[r2SCAN+rVV10] tetragonal ordered MgHf0.5Zr0.5RhGa in P-4m2, No. 115, P-4m2 ordering, 67% unlike pairs (remark: doubtful: it includes the strain energy of another functional's geometry): E − E(P-4m2 order, 100% unlike pairs) = 50.45 meV per atom